Simulation summary

RPBE ΔSCF on r²SCAN+rVV10 geometries run on 0.25 ML O(fcc)/Ir(111)-(2×2), surface Ir atom (bonded to O and 9 Ir, and to C of the adsorbate; 1.1 Å below the adsorbate-free surface's top heavy atom; one of 2 alike) beside intact adsorbed CH2, adsorption density 0.98 nm⁻² (remark: partly dissociated, with a bond stretched by over 18%; at best metastable, as a reacted form is lower) finished: core-level Ir 4f7/2 binding energy (from the Fermi level, calibrated to one measured line) = 60.98 eV, core-level Ir 4f7/2 binding-energy shift (relative to the substrate's own line) = 0.17 eV